compound, space group, case, functional, 600 K Seebeck coefficient when doped to 1e+18 carriers per cubic centimeter [uV/K], 600 K Seebeck coefficient when doped to 1e+19 carriers per cubic centimeter [uV/K], 600 K Seebeck coefficient when doped to 1e+20 carriers per cubic centimeter [uV/K]
ordered ZnTe0.5Se0.5, P-4m2, CB electrons, HSE06 + spin-orbit coupling, -334, -155, -54